Calculated properties

At the r2SCAN meta-GGA level, a neutral Ni vacancy (next to 4 Fe and 8 Ni) in Fe4Co4Ni5 (space group I4/m) (26-atom cell) shows a density of electronic states g(E) within roughly 0.4 eV on either side of the Fermi level of 0.696 states/eV per atom, a spin polarisation in the vicinity of the Fermi level of -62.19 %, a total spin moment per cell of 44.26 μB and a max. atomic spin moment ms of 3.112 μB.
According to HSE06 hybrid DFT, PdNi5C2 (space group C2) has a density of electronic states g(E) within roughly 0.4 eV on either side of the Fermi level of 0.350 states/eV per atom and a mixing enthalpy with respect to R-3c Ni3C and R-3c Pd3C of 26.86 meV/atom.
At the DFT (PBEsol) level, Zn substituting for Cu in Sr2Cu2CoO2S2 (space group I4/mmm) (1 in 8) shows a density of electronic states g(E) within roughly 0.4 eV on either side of the Fermi level of 0.288 states/eV per atom, a spin polarisation in the vicinity of the Fermi level of -70.47 %, a total spin moment per cell of 7.335 μB and a max. atomic spin moment ms of 1.631 μB.
According to OFR2, Hf substituting for Y (next to 12 Si) in Y2RhSi3 (space group P63/mmc) (1 in 8) has a density of electronic states g(E) within roughly 0.4 eV on either side of the Fermi level of 0.299 states/eV per atom.
According to DFT (PBEsol), Ti(Zr) (next to 10 Ge) in GaZr4Ge7 (space group C2) (substitution level 1/16) has a density of electronic states g(E) within roughly 0.4 eV on either side of the Fermi level of 0.240 states/eV per atom.
At the HISS level, Fe substituting for V in ZrTi3V2C6 (space group C2/m) (1 in 6) (remark: doubtful: the cell isn't fully relaxed) shows a density of electronic states g(E) within roughly 0.4 eV on either side of the Fermi level of 0.140 states/eV per atom, a spin polarisation in the vicinity of the Fermi level of 16.60 %, a total spin moment per cell of 4.747 μB and a max. atomic spin moment ms of 2.662 μB.
According to DFT (PBEsol), Sb substituting for Pt in A15 V3Pt (space group Pm-3n) (1 in 8) has a density of electronic states g(E) within roughly 0.4 eV on either side of the Fermi level of 1.131 states/eV per atom.
According to r2SCAN meta-GGA, CuBa2O2IBr (space group I4mm) has a density of electronic states g(E) within roughly 0.4 eV on either side of the Fermi level of 0.208 states/eV per atom.